barium aluminum selenide (BaAl2Se4) (No. 125) / HSEsol / magnetic moment per atom 0.00 Bohr magnetons per atom
potassium lithium thallium chloride (KLi2TlCl4) (No. 97) / r2SCAN+rVV10 / magnetic moment per atom 0.00 Bohr magnetons per atom
Ni3SiH (Pm-3m) / r2SCAN meta-GGA / magnetic moment per atom 0.00 Bohr magnetons per atom
HfSiO4 (hafnium orthosilicate) (No. 63) / DFT (PBE) / magnetic moment per atom 0.00 Bohr magnetons per atom
RbTe (P-62m) / r2SCAN meta-GGA / magnetic moment per atom 0.00 Bohr magnetons per atom
Li3InCl6 (lithium hexachloroindate) (No. 5) / r2SCAN meta-GGA / magnetic moment per atom 0.00 Bohr magnetons per atom
orthorhombic TlF (Pbcm) / HSEsol / magnetic moment per atom 0.00 Bohr magnetons per atom
lithium copper iron oxide (Li3CuFe2O6) (No. 12) / r2SCAN+U / magnetic moment per atom 0.00 Bohr magnetons per atom
LiCoScF6 (P312) / r2SCAN+U (remark: the magnetic order is undecided) / magnetic moment per atom 0.33 Bohr magnetons per atom
calcium lanthanum oxide (Ca3La2O6) (No. 12) / r2SCAN meta-GGA / magnetic moment per atom 0.00 Bohr magnetons per atom
MnFe3Si2 (P-3m1) / r2SCAN meta-GGA / magnetic moment per atom 0.51 Bohr magnetons per atom
Tc2NiBe3 intermetallic (No. 194) / r2SCAN meta-GGA / magnetic moment per atom 0.00 Bohr magnetons per atom
titanium indium nitride (Ti6In2N) (No. 164) / r2SCAN meta-GGA / magnetic moment per atom 0.00 Bohr magnetons per atom
lithium thallium oxide (Li5TlO4) (No. 121) / r2SCANh / magnetic moment per atom 0.00 Bohr magnetons per atom
InAl4P5 (I-4) / r2SCAN meta-GGA / magnetic moment per atom 0.00 Bohr magnetons per atom
Sc3Zr3CoBi2 (P-62m) / DFT-LDA / magnetic moment per atom 0.00 Bohr magnetons per atom